Simulation summary

When Br substituting for Se (next to 3 Ag and 1 Cr) in SrAgCrSe3 (P21/m) (8.33% Br) is calculated with HSE06 hybrid DFT (remark: doubtful), the calculated largest gap near E$_{F}$ is 0.925 eV.